Simulation summary

Formula; Space group; System; Method; Remark; Result
Ba₂LaNbO₆; C2/m, no. 12; -; HSE06@PBE; -; theoretical electronic band gap 5.04 eV
Sn2Si3CGe4; R3m; -; PET-MAD-S 1.6 (machine-learned potential); -; B_0 72 GPa
Pd₂SeTe; P-6m2, no. 187; -; LAK; doubtful: it includes the strain energy of another functional's geometry; formation enthalpy -0.25 eV per atom
Co₅Fe₆Ni; Pmmm, no. 47; uniaxial strain ε = -0.8% along [010]; EAM (force field); -; V/N 11.4 Å³ per atom